Computed values

| formula | case | functional | remark | result |
|---|---|---|---|---|
| a-Al2O3 slab with 7.2 surface OH per nm² | reaction O-[C4H12NSi]* + MoF6 → O-MoF5* + [C4H12NSi]F at a full inhibitor layer of bis(dimethylamino)dimethylsilane (bound by SiMe2(NMe2)2 + H* → SiC4H12N* + C2H7N; 1.8 per nm²), 1.11 nm² cell | r2SCAN+rVV10 | an unconfirmed saddle; one patch of a glass that a learned potential made; the slab has a lower form | Bader charge of the reacting O atom at the transition state -1.21 e; Bader charge of the reacting Si atom at the transition state 3.11 e; Bader charge of the reacting Mo atom at the transition state 2.81 e; Bader charge of the reacting F atom at the transition state -0.85 e |
| hydroxylated monoclinic HfO2(-111), with 2.3 terminal OH and 2.3 bridging OH per nm² | reaction O-H* + O-HfBr3* → (O)2HfBr2* + HBr (later ligand exchange; following O-H* + HfBr4 → O-HfBr3* + HBr; the grafted Hf is bonded to two O and one OH of the surface), 1.31 nm² cell | r2SCAN+rVV10 | other bonds change too; the saddle may be that of another motion | Bader charge of the reacting O atom at the transition state -1.23 e; Bader charge of the reacting H atom at the transition state 0.23 e; Bader charge of the reacting Br atom at the transition state -0.19 e |
| amorphous SiO2 with 4.1 OH per nm², carrying the product of O-H* + Ru(dmpd)2 → O-Ru(dmpd)* + Hdmpd | reaction Ru(dmpd)* + H2 → RuH(dmpd)* + H* (with that H on an atom that held the fragment), 1.45 nm² cell | r2SCAN+rVV10 | one patch of a glass that a learned potential made; the precursor's own reaction is doubtful; the slab has a lower form | Bader charge of the reacting O atom at the transition state -1.46 e; Bader charge of the reacting Ru atom at the transition state 0.81 e |
| amorphous TiO2 with 4.1 OH per nm² | reaction O-H* + Ru(tmm)(CO)3 → O-Ru(CO)3(tmm·H)* (Ru(tmm)(CO)3 = tricarbonyl(trimethylenemethane)ruthenium) at a full inhibitor layer of 3-hexyne (bound by hexyne + H* → C6H11*; 2.7 per nm²), 1.46 nm² cell | r2SCAN+rVV10 | one patch of a glass that a learned potential made | Bader charge of the reacting O atom at the transition state -1.16 e; Bader charge of the reacting H atom at the transition state 0.49 e; Bader charge of the reacting Ru atom at the transition state 1.03 e; Bader charge of the reacting C atom at the transition state -0.17 e |